According to PBE+D3(BJ), an ultrathin sheet of BiSbSe₃ (R3m, #160) (layer count 1) has an energy of cleavage of 0.41 J/m2.